Computed values

CsBiN [C2/m], (110) face, 9.2 Å thick by DFT-PBEsol (remark: doubtful) → density of states within about 0.2 eV of the Fermi level 0.344 states/eV per atom
Cs2InBiI6 [R-3], (10-10) face, 5.1 Å thick by DFT-HSE06 → calculated band gap 1.66 eV
OsSbTe [P21/c], (100) surface, 12.1 Å film by DFT-HSE06 → calculated band gap 0.55 eV
Zr4CN2 [Imma] by PET-OMAD-S (machine-learned potential) → energy of mixing from Zr4N3 and Zr4C3 in the Cmmm structure -7.661 meV/atom
Ca2LaN2 [R-3m], neutral lanthanum vacancy, 35-atom simulation cell by HSE06+D3(BJ) → density of states within about 0.4 eV of the Fermi level 0.150 states/eV per atom
Cd2Hg2ZnS5 [Cm], (010) face, 6.1 Å thick by DFT-r2SCAN → ionization energy 5.98 eV
YO2 [C2/m], (010) surface, 3.7 Å film by DFT-PBEsol → surface energy 1.26 J/m²
Ta2W2O11 [R-3m], two-dimensional structure, number of layers: 2 by rVV10 → cleavage energy 0.59 J/m²
Y2Pt4InGa [P-3m1], (10-10) face, 7.7 Å thick by DFT-HSE06 (remark: doubtful) → work function 3.83 eV
InMnF3 [C2/m] by DFT-HSE06 (remark: not the ground state; doubtful: two programs disagree under PBEsol) → calculated band gap 3.21 eV
Hf8C4N [R-3m], bismuth on the hafnium site (3-fold site), 1/16 substitution by AM05 → density of states within about 0.4 eV of the Fermi level 0.416 states/eV per atom
FrCoF3 [P63/mmc], neutral francium vacancy, relative to the pure elements, supercell of 30 atoms by r2SCAN+rVV10 (remark: doubtful: the cells may be in different spin or electronic states, so their differences needn't come from the stated change) → formation energy 3.13 eV
Ga4N3P [R3m], neutral gallium vacancy (site 2 of 4), relative to the pure elements, supercell of 32 atoms by r2SCAN+SOC → formation energy 4.92 eV
Fe3CoNi, (11-20) thin film, thickness ≈ 7 Å, Al substituted for the outermost Fe by DFT-PBEsol → calculated band gap 0.00 eV
PbBi2S4 [R-3m], two-dimensional structure, number of layers: 2 by HISS+SOC → calculated smallest direct gap 0.974 eV
PbSnS2, (10-10) thin film, slab thickness ca. 8 Å, Miller indices {211} in the underlying cubic lattice, Hg substitution at the outermost Pb positions by DFT-HSE06 → calculated smallest direct gap 0.722 eV
MoVSe2Te2 [Pm], sheet, 2 layers by r2SCAN+rVV10 → density of states within about 0.2 eV of the Fermi level 0.307 states/eV per atom, spin polarisation near the Fermi level -58.08 %, largest spin moment on one atom 1.101 μB
KMnF3, (100) film, about 9 Å thick, with Cl for the outermost F by HSE12 → largest spin moment on one atom 4.460 μB
Ta4MoS3Se7 [Cm] by r2SCAN+SOC → density of states within about 0.4 eV of the Fermi level 0.500 states/eV per atom
FeB-type titanium monosilicide [Pnma], magnesium on the silicon site, Mg doping level: 12.5% by DFT-HSE06 → density of states within about 0.4 eV of the Fermi level 0.404 states/eV per atom
wurtzite cadmium telluride, tin on the tellurium site, 1/18 substitution by PBEsol+D3(BJ) → calculated gap between filled and empty levels 0.000 eV
W2Rh3Zn [P4/mmm], neutral tungsten-on-zinc antisite defect, relative to the pure elements, supercell of 24 atoms by SOGGA (remark: doubtful: it includes the strain energy of another functional's geometry) → formation energy 1.15 eV
Pt2AuSn6 [P-31m] by OFR2 → density of states within about 0.2 eV of the Fermi level 0.426 states/eV per atom
NaPdTl2F6 [I4/mmm], (100) surface, 11.9 Å film by DFT-r2SCAN → mean distance to the nearest neighbour 2.190 Å, distance between the film's outermost nuclei 11.39 Å, shortest distance between two atoms 1.926 Å
ZrTiN2 [P4mm] by v2-sregTM → density of states within about 0.4 eV of the Fermi level 0.402 states/eV per atom
TaWMo2 [Immm], (010) face, 9.0 Å thick by DFT-HSE06 → density of states within about 0.2 eV of the Fermi level 0.576 states/eV per atom
In2MnNiO6 [P21/c], (010) surface, 5.3 Å film by HSEsol → magnetic moment 0.50 μB per atom
TiMoSi4 [C2/m], (100) face, 13.5 Å thick by DFT-HSE06 (remark: doubtful: it includes the strain energy of another functional's geometry) → surface energy 1.36 J/m²
MnNiSe3S [Cm] by PET-OMat-S (machine-learned potential) (remark: doubtful: it includes the strain energy of another functional's geometry) → energy of mixing from MnNiS4 and MnNiSe4 in the C2/m structure -7.706 meV/atom
Rh2Si [Pnma] by DFT-r2SCAN → formation energy -0.75 eV per atom
RuPt14Pd [P4/mmm] by r2SCAN+SOC → density of states within about 0.4 eV of the Fermi level 1.342 states/eV per atom
ScPtAu [I4mm], titanium on the scandium site, Ti doping level: 20% by M06-SX → density of states within about 0.4 eV of the Fermi level 0.327 states/eV per atom